[r2SCAN] amorphous InGaZnO4 of low density (5.53 g/cm³), In atom (neighbours O at 2.09, 2.13, 2.18, 2.21, 2.26 and 2.34 Å; nearest metal Zn at 2.93 Å; 5.14 Å from the defect) at an O vacancy (charge +1; the missing O was bonded to 2 In and 1 Ga; nearest metals Ga at 1.3 Å, In at 1.9 Å, In at 2.7 Å, Ga at 3.3 Å and Zn at 3.6 Å) (remark: not checked against measurements; a learned potential made the glass; this method's Ga and In couplings were 30 to 70% too small in two measured radicals; the isotropic part lacks core polarization; this form is never the stable one in HSE06): ¹¹⁵In isotropic hyperfine coupling constant = 63.3 MHz, ¹¹⁵In HFCC (smallest-magnitude principal component) = 61.6 MHz, A_mid(¹¹⁵In) (hyperfine principal value of intermediate magnitude) = 62.0 MHz, largest-magnitude principal value of the ¹¹⁵In hyperfine tensor = 66.4 MHz
[LAK on r2SCAN geometries] amorphous In-Ga-Zn oxide (In:Ga:Zn = 2:1:2), In atom (neighbours O at 2.07, 2.07, 2.09, 2.21 and 2.41 Å; nearest metal Zn at 2.89 Å; 4.46 Å from the defect) at an O vacancy (charge +1; the missing O was bonded to 1 In and 3 Zn; nearest metals Zn at 1.6 Å, Zn at 1.9 Å, In at 2.5 Å, Zn at 3.2 Å and Zn at 3.5 Å) (remark: not checked against measurements; a learned potential made the glass; the isotropic part lacks core polarization; this form is never the stable one in HSE06): ¹¹⁵In isotropic hyperfine coupling constant = 62.7 MHz, ¹¹⁵In HFCC (smallest-magnitude principal component) = 61.5 MHz, A_mid(¹¹⁵In) (hyperfine principal value of intermediate magnitude) = 61.6 MHz, largest-magnitude principal value of the ¹¹⁵In hyperfine tensor = 65.0 MHz
[LAK on r2SCAN geometries] amorphous In-Zn oxide (In:Zn = 1:2), In atom (neighbours O at 2.07, 2.08, 2.14, 2.15 and 2.17 Å; nearest metal Zn at 2.94 Å; 4.42 Å from the defect) at an O vacancy (charge +1; the missing O was bonded to 1 In and 3 Zn; nearest metals Zn at 1.9 Å, Zn at 2.5 Å, In at 2.5 Å, Zn at 2.7 Å and Zn at 3.0 Å) (remark: not checked against measurements; a learned potential made the glass; the isotropic part lacks core polarization; this form is never the stable one in HSE06): ¹¹⁵In isotropic hyperfine coupling constant = -16.8 MHz, ¹¹⁵In HFCC (smallest-magnitude principal component) = -14.9 MHz, A_mid(¹¹⁵In) (hyperfine principal value of intermediate magnitude) = -17.4 MHz, largest-magnitude principal value of the ¹¹⁵In hyperfine tensor = -17.9 MHz
[LAK on r2SCAN geometries] amorphous ternary oxide containing indium and gallium in a mole ratio of 1 to 2, In atom (neighbours O at 2.08, 2.14, 2.17, 2.17 and 2.23 Å; nearest metal Ga at 3.14 Å; 4.77 Å from the defect) at an O vacancy holding one H (charge 0; as H on metal; the missing O was bonded to 2 Ga; nearest metals Ga at 1.6 Å, Ga at 1.9 Å, Ga at 2.6 Å, In at 3.2 Å and Ga at 3.5 Å) (remark: not checked against measurements; a learned potential made the glass; it may ionize in a larger cell; the isotropic part lacks core polarization; this form is never the stable one in HSE06): ¹¹⁵In isotropic hyperfine coupling constant = 79.1 MHz, ¹¹⁵In HFCC (smallest-magnitude principal component) = 77.4 MHz, A_mid(¹¹⁵In) (hyperfine principal value of intermediate magnitude) = 77.7 MHz, largest-magnitude principal value of the ¹¹⁵In hyperfine tensor = 82.3 MHz
[LAK on r2SCAN geometries] amorphous In-Ga-Zn oxide (In:Ga:Zn = 1:1:4), In atom (neighbours O at 2.01, 2.09, 2.17, 2.20 and 2.22 Å; nearest metal Zn at 2.67 Å; 4.36 Å from the defect) at an O vacancy (charge +1; the missing O was bonded to 1 Ga and 3 Zn; nearest metals Ga at 1.7 Å, Zn at 1.7 Å, Zn at 2.2 Å, Zn at 2.6 Å and Zn at 2.9 Å) (remark: not checked against measurements; a learned potential made the glass; the isotropic part lacks core polarization; this form is never the stable one in HSE06): ¹¹⁵In isotropic hyperfine coupling constant = 31.1 MHz, ¹¹⁵In HFCC (smallest-magnitude principal component) = 29.9 MHz, A_mid(¹¹⁵In) (hyperfine principal value of intermediate magnitude) = 30.4 MHz, largest-magnitude principal value of the ¹¹⁵In hyperfine tensor = 33.0 MHz
[LAK on r2SCAN geometries] amorphous ternary oxide containing indium and gallium in a mole ratio of 1 to 5, In atom (neighbours O at 2.08, 2.08, 2.09, 2.17 and 2.19 Å; nearest metal Ga at 3.23 Å; 5.86 Å from the defect) at an O vacancy holding one H (charge 0; as H on metal; the missing O was bonded to 1 In and 2 Ga; nearest metals Ga at 1.8 Å, In at 2.1 Å, Ga at 2.7 Å, Ga at 3.5 Å and Ga at 3.6 Å) (remark: not checked against measurements; a learned potential made the glass; it may ionize in a larger cell; the isotropic part lacks core polarization; this form is never the stable one in HSE06): ¹¹⁵In isotropic hyperfine coupling constant = 169 MHz, ¹¹⁵In HFCC (smallest-magnitude principal component) = 168 MHz, A_mid(¹¹⁵In) (hyperfine principal value of intermediate magnitude) = 168 MHz, largest-magnitude principal value of the ¹¹⁵In hyperfine tensor = 172 MHz
[LAK on r2SCAN geometries] amorphous ternary oxide containing indium and gallium in a mole ratio of 3 to 1, In atom (neighbours O at 2.11, 2.13, 2.24, 2.43, 2.63 and 2.63 Å; nearest metal Ga at 2.96 Å; 1.92 Å from the defect) with the most spin in its sphere at an O vacancy (charge +1; the missing O was bonded to 3 In and 1 Ga; nearest metals Ga at 1.7 Å, In at 1.9 Å, In at 2.4 Å, In at 3.2 Å and Ga at 3.4 Å) (remark: not checked against measurements; a learned potential made the glass; it may ionize in a larger cell; the isotropic part lacks core polarization; this form is never the stable one in HSE06): ¹¹⁵In isotropic hyperfine coupling constant = 2774 MHz, ¹¹⁵In HFCC (smallest-magnitude principal component) = 2707 MHz, A_mid(¹¹⁵In) (hyperfine principal value of intermediate magnitude) = 2710 MHz, largest-magnitude principal value of the ¹¹⁵In hyperfine tensor = 2907 MHz
[LAK on r2SCAN geometries] amorphous In-Ga oxide (In:Ga = 1:1), In atom (neighbours O at 2.07, 2.12, 2.15, 2.20 and 2.34 Å; nearest metal Ga at 2.93 Å; 2.23 Å from the defect) at an O vacancy (charge +1; the missing O was bonded to 3 In and 1 Ga; nearest metals In at 2.1 Å, In at 2.2 Å, In at 2.5 Å, Ga at 3.2 Å and Ga at 3.2 Å) (remark: not checked against measurements; a learned potential made the glass; the isotropic part lacks core polarization; this form is never the stable one in HSE06): ¹¹⁵In isotropic hyperfine coupling constant = 737 MHz, ¹¹⁵In HFCC (smallest-magnitude principal component) = 706 MHz, A_mid(¹¹⁵In) (hyperfine principal value of intermediate magnitude) = 710 MHz, largest-magnitude principal value of the ¹¹⁵In hyperfine tensor = 796 MHz
[LAK on r2SCAN geometries] amorphous ternary oxide containing indium and zinc in a mole ratio of 5 to 1, metal with the most spin at an O vacancy (charge +1) (remark: not checked against measurements; a learned potential made the glass; the isotropic part lacks core polarization; such forms are almost never the stable ones; most sites may ionize in a larger cell): isotropic ¹¹⁵In hyperfine coupling (mean over 10 sites where that is In) = 2946 MHz, ¹¹⁵In isotropic hyperfine parameter a_iso (lower end of the range over 10 sites where that metal is In) = 1298 MHz, isotropic hyperfine coupling constant (hfcc) of indium-115, maximum for the 10 sites in which that atom is indium = 4254 MHz, scatter (1σ) of the isotropic ¹¹⁵In hyperfine coupling (over 10 sites where that is In) = 990 MHz
[LAK on r2SCAN geometries] In2O3 with an amorphous structure, In atom (neighbours O at 2.09, 2.14, 2.15 and 2.23 Å; nearest metal In at 3.17 Å; 1.87 Å from the defect) with the most spin in its sphere at an O vacancy (charge +1; the missing O was bonded to 3 In; nearest metals In at 1.9 Å, In at 2.0 Å, In at 2.9 Å, In at 3.6 Å and In at 3.7 Å) (remark: not checked against measurements; a learned potential made the glass; it may ionize in a larger cell; the isotropic part lacks core polarization; this form is never the stable one in HSE06): ¹¹⁵In isotropic hyperfine coupling constant = 2282 MHz, ¹¹⁵In HFCC (smallest-magnitude principal component) = 2222 MHz, A_mid(¹¹⁵In) (hyperfine principal value of intermediate magnitude) = 2226 MHz, largest-magnitude principal value of the ¹¹⁵In hyperfine tensor = 2399 MHz
[r2SCAN] amorphous In-Ga-Zn oxide (In:Ga:Zn = 2:1:1), In atom (neighbours O at 2.11, 2.13, 2.15, 2.20 and 2.34 Å; nearest metal Ga at 2.96 Å; 2.34 Å from the defect) at an O vacancy (charge +1; the missing O was bonded to 4 In; nearest metals In at 1.9 Å, In at 2.3 Å, In at 2.5 Å, In at 2.7 Å and In at 3.6 Å) (remark: not checked against measurements; a learned potential made the glass; this method's Ga and In couplings were 30 to 70% too small in two measured radicals; the isotropic part lacks core polarization; this form is never the stable one in HSE06): ¹¹⁵In isotropic hyperfine coupling constant = 320 MHz, ¹¹⁵In HFCC (smallest-magnitude principal component) = 300 MHz, A_mid(¹¹⁵In) (hyperfine principal value of intermediate magnitude) = 303 MHz, largest-magnitude principal value of the ¹¹⁵In hyperfine tensor = 358 MHz
[LAK on r2SCAN geometries] a-InGaZnO (In:Ga:Zn = 4:2:3), In atom (neighbours O at 2.10, 2.11, 2.16, 2.16 and 2.20 Å; nearest metal In at 3.02 Å; 2.45 Å from the defect) at an O vacancy (charge +1; the missing O was bonded to 3 In and 1 Zn; nearest metals Zn at 2.0 Å, In at 2.1 Å, In at 2.5 Å, In at 3.0 Å and Zn at 3.6 Å) (remark: not checked against measurements; a learned potential made the glass; it may ionize in a larger cell; the isotropic part lacks core polarization; this form is never the stable one in HSE06): ¹¹⁵In isotropic hyperfine coupling constant = 155 MHz, ¹¹⁵In HFCC (smallest-magnitude principal component) = 147 MHz, A_mid(¹¹⁵In) (hyperfine principal value of intermediate magnitude) = 147 MHz, largest-magnitude principal value of the ¹¹⁵In hyperfine tensor = 172 MHz
[r2SCAN] a-InGaZnO (In:Ga:Zn = 3:2:1), In atom (neighbours O at 2.09, 2.09, 2.12, 2.20 and 2.47 Å; nearest metal Ga at 3.07 Å; 2.7 Å from the defect) at an O vacancy (charge +1; the missing O was bonded to 3 In and 1 Ga; nearest metals In at 1.6 Å, Ga at 2.0 Å, In at 2.5 Å, In at 2.7 Å and Zn at 3.3 Å) (remark: not checked against measurements; a learned potential made the glass; it may ionize in a larger cell; this method's Ga and In couplings were 30 to 70% too small in two measured radicals; the isotropic part lacks core polarization; this form is never the stable one in HSE06): ¹¹⁵In isotropic hyperfine coupling constant = 225 MHz, ¹¹⁵In HFCC (smallest-magnitude principal component) = 224 MHz, A_mid(¹¹⁵In) (hyperfine principal value of intermediate magnitude) = 224 MHz, largest-magnitude principal value of the ¹¹⁵In hyperfine tensor = 227 MHz
[HSE06 on r2SCAN geometries] amorphous ternary oxide containing indium and zinc in a mole ratio of 1 to 1, In atom (neighbours O at 2.12, 2.12, 2.21 and 2.24 Å; nearest metal In at 3.13 Å; 2.05 Å from the defect) at an O vacancy (charge +1; the missing O was bonded to 3 In; nearest metals In at 1.9 Å, In at 2.1 Å, In at 2.7 Å, Zn at 3.0 Å and Zn at 3.3 Å) (remark: not checked against measurements; a learned potential made the glass; this method's Ga and In couplings were 30 to 70% too small in two measured radicals; the isotropic part lacks core polarization; this form is never the stable one in HSE06): ¹¹⁵In isotropic hyperfine coupling constant = 1367 MHz, ¹¹⁵In HFCC (smallest-magnitude principal component) = 1300 MHz, A_mid(¹¹⁵In) (hyperfine principal value of intermediate magnitude) = 1303 MHz, largest-magnitude principal value of the ¹¹⁵In hyperfine tensor = 1497 MHz
[r2SCAN] a-InGaZnO (In:Ga:Zn = 1:1:2), In atom (neighbours O at 2.07, 2.07 and 2.12 Å; nearest metal Zn at 2.99 Å; 3.38 Å from the defect) with the most spin in its sphere at an O vacancy holding one H (charge 0; as H on metal; the missing O was bonded to 3 In and 1 Zn; nearest metals Zn at 1.9 Å, In at 2.2 Å, In at 2.8 Å, In at 3.4 Å and Zn at 3.8 Å) (remark: not checked against measurements; a learned potential made the glass; this method's Ga and In couplings were 30 to 70% too small in two measured radicals; the isotropic part lacks core polarization; this form is never the stable one in HSE06): ¹¹⁵In isotropic hyperfine coupling constant = 3805 MHz, ¹¹⁵In HFCC (smallest-magnitude principal component) = 3716 MHz, A_mid(¹¹⁵In) (hyperfine principal value of intermediate magnitude) = 3718 MHz, largest-magnitude principal value of the ¹¹⁵In hyperfine tensor = 3980 MHz
[LAK on r2SCAN geometries] amorphous In-Ga-Zn oxide (In:Ga:Zn = 3:1:2), In atom (neighbours O at 2.05, 2.13 and 2.18 Å; nearest metal Zn at 2.91 Å; 1.82 Å from the defect) with the most spin in its sphere at an O vacancy (charge +1; the missing O was bonded to 1 In, 2 Ga and 1 Zn; nearest metals In at 1.8 Å, Ga at 2.1 Å, Zn at 2.1 Å, Ga at 2.2 Å and In at 3.8 Å) (remark: not checked against measurements; a learned potential made the glass; it may ionize in a larger cell; the isotropic part lacks core polarization; this form is never the stable one in HSE06): ¹¹⁵In isotropic hyperfine coupling constant = 5934 MHz, ¹¹⁵In HFCC (smallest-magnitude principal component) = 5838 MHz, A_mid(¹¹⁵In) (hyperfine principal value of intermediate magnitude) = 5840 MHz, largest-magnitude principal value of the ¹¹⁵In hyperfine tensor = 6123 MHz